When cubic rocksalt (B1) GaN with beryllium and germanium substituting 8.33% and 8.33% of the cations, respectively (no applied stress, one SQS realization with cell contents Ga40Be4Ge4N48) is calculated with r²SCAN+rVV10, the ECN(Ga) is 5.8, the mean bond length around Ga is 2.097 Å, the ECN(Ge) is 5.9, the mean bond length around Ge is 2.027 Å, the ECN(Be) is 3.0 and the mean bond length around Be is 1.725 Å.

We ran r²SCAN+rVV10 on Be-Ge co-doped h-BN-like GaN (16.7% Be, 16.7% Ge of cation sites), constrained to be planar (no applied stress, one SQS realization with cell contents Ga32Be8Ge8N48) and found that its ECN(Ga) is 3.4, its mean bond length around Ga is 1.913 Å, its ECN(Be) is 2.9, its mean bond length around Be is 1.724 Å, its ECN(Ge) is 3.6 and its mean bond length around Ge is 1.870 Å.